DFT results

At the r2SCAN meta-GGA level, the fluorine interstitial (F_i) in PtAl2 (platinum dialuminide) (Fm-3m, No. 225) (most stable site, F next to 2 Al, host Pt displaced off the lattice sites) shows a net Bader charge of fluorine of -1.00 e and a QTAIM atomic basin volume of F of 14.2 Å^3.